First-principles data

We ran r²SCAN on La2CoNi (#38) and found that its volume is 24.1 Å³/atom.
We ran r²SCAN on NaY3Sc4Si3Te (#129) and found that its volume is 23.7 Å³/atom.